Calculated properties

formula  symmetry  case  method  mean nearest-neighbour distance [Å]  minimum first-shell distance around Na [Å]  longest Na bond length in the first coordination shell [Å]
NaRhF6  R-3, #148  (0001) biaxial strain, ε∥ = +1%, ε⊥ = 0  r2SCAN  1.922  2.272  2.272